r²SCAN run on CdCr2Se4 (I41/amd), Ga substituting for Cd, 1 in 4 (remark: doubtful: the moment doesn't fit the electron count, so bands are partly filled on this k-mesh) finished: cell spin magnetic moment = 24.89 μ_B, maximum local spin moment = 3.265 μ_B
GGA-PBE run on yttrium(III) selenide, neutral yttrium vacancy defect in a sheet, 35-atom host supercell finished: cell spin magnetic moment = 3 μ_B, maximum local spin moment = 0.397 μ_B
HSE run on LiMg6MnO8 (P4/mmm), oxygen-site chlorine (next to 6 Mg), 1 in every 16 substituted finished: cell spin magnetic moment = 9 μ_B, maximum local spin moment = 3.824 μ_B
GGA-PBEsol run on Ga5AlP6 (P3m1), neutral gallium vacancy defect (site 1 of 5), 48-atom host supercell (remark: doubtful) finished: cell spin magnetic moment = 0.944 μ_B
GGA-PBEsol run on In2GaAlO6 (R3), gallium-site cadmium, 1 in every 4 substituted finished: cell spin magnetic moment = 1 μ_B, maximum local spin moment = 0.096 μ_B
HSE run on In3P2As (Imm2), arsenic-site silicon, doped with 11.1% silicon (remark: doubtful) finished: cell spin magnetic moment = 1 μ_B
PBE+U run on rhodochrosite (manganese carbonate), neutral carbon vacancy defect, 40-atom host supercell finished: cell spin magnetic moment = 2 μ_B, maximum local spin moment = 4.687 μ_B
PBE+U run on yttrium orthoaluminate (R32), aluminum-site germanium, 1 in every 8 substituted finished: cell spin magnetic moment = 0.999 μ_B, maximum local spin moment = 0.310 μ_B
GGA-PBEsol run on BaPbTi2O6 (I4mm), neutral barium self-interstitial, 30-atom host supercell (remark: doubtful) finished: cell spin magnetic moment = 0.017 μ_B, maximum local spin moment = 0.002 μ_B
r²SCAN run on Na2TaNbO6 (R3), neutral niobium vacancy defect, 40-atom host supercell finished: cell spin magnetic moment = 5 μ_B, maximum local spin moment = 0.778 μ_B
PBE+D3(BJ) run on InGaSe2 (P-6m2), indium-site lead, 1 in every 8 substituted (remark: doubtful: the moment doesn't fit the electron count, so bands are partly filled on this k-mesh) finished: cell spin magnetic moment = 0.723 μ_B, maximum local spin moment = 0.071 μ_B
GGA-PBEsol run on FeAsS (P21/c), Sn substituting for As, 8.33% Sn (remark: doubtful) finished: cell spin magnetic moment = 0.469 μ_B, maximum local spin moment = 0.148 μ_B
WC run on KLiTe (P4/nmm), lithium-site cobalt, 25% Co-doped, under +1.5% (001) epitaxial strain finished: cell spin magnetic moment = 2 μ_B, maximum local spin moment = 1.824 μ_B
PBE+D3(BJ) run on SnGe3Si2N8 (Imm2), silicon-site boron, 1 in every 4 substituted finished: cell spin magnetic moment = 1 μ_B, maximum local spin moment = 0.400 μ_B
r²SCAN+D3(BJ) run on Mg2H2O3 (P-3m1), oxygen-site fluorine (6-fold site), 1 in every 12 substituted (remark: doubtful) finished: cell spin magnetic moment = 0.124 μ_B, maximum local spin moment = 0.003 μ_B
PBE+U run on HfZrTi2O8 (Pm), titanium-site indium (site 2 of 2), 1 in every 4 substituted finished: cell spin magnetic moment = 1 μ_B, maximum local spin moment = 0.155 μ_B